{"formula": "Ir(111)-supported Rh4 cluster", "case": "lowest-energy non-flat-lying structure", "xc": "r2SCAN+rVV10", "shortest Rh-Rh distance within the cluster [Å]": 2.47, "shortest distance to a surface Ir atom [Å]": 2.59, "net Bader charge on the cluster [e]": 0.30, "net Hirshfeld spin moment on the cluster [μB]": 1.4, "adhesion energy against the free cluster frozen in this shape (positive if bound) [eV]": 9.43}